Simulation summary

With r2SCAN, we obtain for BaPd₂Zn₂ in I4/mmm a density of states at the Fermi level of 0.33 per eV per atom. With r2SCAN, we obtain for ScZn₁₂ in I4/mmm a density of states at the Fermi level of 0.19 per eV per atom. Calculations on Sc₆FeSn₂ in P-62m with r2SCAN yield a density of states at the Fermi level of 0.28 per eV per atom. With r2SCAN, we obtain for Ni₉SiSb₂ in P4/mmm a density of states at the Fermi level of 0.64 per eV per atom. With r2SCAN, we obtain for MnP-type RhSi a density of states at the Fermi level of 0.27 per eV per atom. With r2SCAN, we obtain for HfNiP in P-6m2 a density of states at the Fermi level of 0.54 per eV per atom. With r2SCAN, we obtain for Li₂Ti₂Ir₂GaSi in P-4m2 a density of states at the Fermi level of 0.93 per eV per atom. With r2SCAN, we obtain for TiMo2CoP4 in P-3m1 a density of states at the Fermi level of 0.56 per eV per atom.